DFT results

Formula, Symmetry, Case, experiment, Theory, Remark, Result
Zr2PdSi2, Immm, "neutral Pd-on-Si antisite, 35-atom cell, from the pure elements", -, LDA, doubtful: it includes the strain energy of another functional's geometry, defect formation enthalpy ΔHf 1.18 eV
intermetallic Pt₃In₂, P6₃/mmc, "germanium dopant on an indium site (Ge(In)) (site 1 of 3), on 1 of 16 sublattice sites", -, mBEEF, -, density of states within about 0.4 eV of the Fermi energy 0.209 states/eV per atom
intermetallic ScHfIrRh, F-43m, "nickel dopant on a rhodium site (Ni(Rh)), on 1 of 8 sublattice sites", -, r2SCAN, -, density of states within about 0.4 eV of the Fermi energy 0.594 states/eV per atom
L12 Pt₃Pb, Pm-3m, -, -, HSE06, -, bulk elastic modulus 197 GPa
intermetallic NiCu₅, Amm2, "neutral copper vacancy (V(Cu)) (site 3 of 5), 36 atoms/cell", -, PBEsol, -, density of states within about 0.4 eV of the Fermi energy 0.532 states/eV per atom
barium zinc silicide (Ba₃Zn₄Si₄), Immm, "neutral zinc vacancy (V(Zn)) (3-fold site), 33 atoms/cell", -, PBEsol, -, density of states within about 0.4 eV of the Fermi energy 0.390 states/eV per atom
intermetallic TaWCr₂, P4/mmm, "neutral nitrogen interstitial defect (Nᵢ), 32 atoms/cell", -, r2SCAN, -, density of states within about 0.4 eV of the Fermi energy 0.600 states/eV per atom
In₆AlPAs₆, Imm2, "neutral indium vacancy (V(In)) (site 1 of 3), 28 atoms/cell", -, r2SCAN, -, net magnetic moment of the simulation cell (spin only) 0.926 Bohr magnetons; highest spin magnetic moment among all atomic sites 0.445 Bohr magnetons
Mg3Bi2, R-3c, -, "Mg3Bi2 (La2O3 type (D5_2), P-3m1): formation enthalpy -155 kJ/mol (298 K)", r2SCAN, -, formation enthalpy -0.28 eV per atom
Al₂B₂P₃Sb, R3m, -, -, PET-OMat-S (machine-learned potential), -, min. optical phonon freq. at Γ (imag. as negative) 82.09 cm^-1
GeSi₄C₄Sn, Cm, "neutral carbon vacancy (V(C)) (4-fold site), 30 atoms/cell", -, HSE06, -, density of states within about 0.4 eV of the Fermi energy 0.105 states/eV per atom
Cd3Zn2Te5, Cm, "(010) surface, 4.5 Å film", -, r2SCAN+rVV10, doubtful: it includes the strain energy of another functional's geometry, γ_surf 0.33 J m-2
titanium niobium molybdenum nitride (TiNbMo₂N₄), P-6m2, "(11-20) surface plane, 5.7 Å thick film", -, PBEsol, -, γ_surf 2.70 J m-2
scandium uranium copper silicide (ScU₃Cu₈Si₈), I4mm, -, -, PBEsol, -, formation enthalpy -0.30 eV per atom
scheelite-type LuVO₄, -, -, -, AM05, doubtful: it includes the strain energy of another functional's geometry, formation enthalpy -2.99 eV per atom
β-GaS, P63/mmc, "Te substituting for S, 1 in 16", undoped GaS (P63/mmc): band gap 2.5 eV, HSE06+D3(BJ), -, calculated largest spacing between adjacent energy levels near the Fermi level 2.296 eV; calculated gap between the highest occupied and lowest unoccupied levels 2.296 eV
cesium gold fluoride (CsAu₂F₇), C2/c, "(001) surface plane, 6.3 Å thick film", -, HSE06, -, average nearest-neighbor distance ⟨dNN⟩ 2.024 Å; film thickness (nucleus to nucleus) 5.913 Å; separation of the closest pair of atoms 1.884 Å
intermetallic Pt₂Cu, I4/mmm, -, -, HSE06, doubtful: it includes the strain energy of another functional's geometry, formation enthalpy -0.13 eV per atom
Ba₄Au₂S₄BrCl, P2/m, -, -, PBEsol, "doubtful: the cells may differ in a second way, such as a distortion that only some of them made, so their differences needn't come from the stated change", atomic volume 32.6 A^3/atom
intermetallic Ba₂Ag₄Ga₃Al, C222, "cadmium dopant on a silver site (Cd(Ag)) (site 1 of 3), on 1 of 12 sublattice sites", -, r2SCAN, doubtful: it includes the strain energy of another functional's geometry, ΔE_sub -0.23 eV
double perovskite CaHe₂ZrF₆, -, "neutral helium vacancy (V(He)), 40 atoms/cell", -, B1WC, -, calculated largest spacing between adjacent energy levels near the Fermi level 8.886 eV; calculated gap between the highest occupied and lowest unoccupied levels 8.886 eV
Zr4NbCN4, R-3m, "neutral C-on-N antisite (next to 6 Zr), 30-atom cell, from the pure elements", -, HSE06, doubtful: it includes the strain energy of another functional's geometry, defect formation enthalpy ΔHf 1.47 eV
yttrium palladium telluride (YPd₅Te), P4/mmm, -, -, LDA, -, density of states within about 0.4 eV of the Fermi energy 0.365 states/eV per atom
intermetallic CsRb₃Cd₂Pb₂, Pm, -, -, r2SCAN, -, formation enthalpy -0.27 eV per atom